With HSE06, we obtain for RbIBr [Cm] (on the lattice of CsIBr) (remark: doubtful) a mean electron mass of 0.46 electron masses. Calculations on BiNa2SbO4 [C2] with r2SCAN yield a lowest optical phonon at the zone centre (negative if imaginary) of 67.56 cm⁻¹, a mean electronic relative permittivity of 4.439 and a long-wavelength refractive index (mean over directions) of 2.107. Calculations on BaAu2SiS3Se [C2] (C2 order with 50% unlike pairs) with LDA yield a computed band gap of 0.95 eV. Calculations on a two-dimensional (2D) nanosheet of GaB3N2P2 (-1% uniaxial strain in its plane, at right angles to a shortest lattice vector) with HSE06 yield a transverse strain in the plane of 0.142 %. With r²SCAN+rVV10, we obtain for VBa2O3H [Immm] (at 3 GPa) (remark: doubtful: the result may have an error that comes from the set-up or the analysis) a largest spin moment on one atom of 1.453 μB. With OFR2, we obtain for AlCu3Pt4 [I4/mmm] (+1% biaxial strain in the (001) plane) a computed band gap of 0.00 eV. With PBEsol, we obtain for RhCo3Al4 [P4/mmm] a density of states within about 0.2 eV of the Fermi level of 0.494 states/eV per atom. With LDA, we obtain for Sn3In3Ni4Sb2 [R3m] a density of states within about 0.4 eV of the Fermi level of 0.417 states/eV per atom. With HSE06, we obtain for AgNi2Sc3 [P4/mmm] (+2.4% biaxial strain in the (100) plane) a density of states within about 0.2 eV of the Fermi level of 0.445 states/eV per atom. Calculations on wurtzite CdTe [P63mc] with LDA yield a mean electron mass of 0.06 electron masses. In experiments on CdTe (F-43m), the electron mass is 0.1 m_e (298 K). With PBEsol, we obtain for chalcopyrite BeGeN2 a volume of 9.2 Å³ per atom. Calculations on ZrPdSi [P63mc] with HSE06 yield a density of states within about 0.2 eV of the Fermi level of 0.188 states/eV per atom.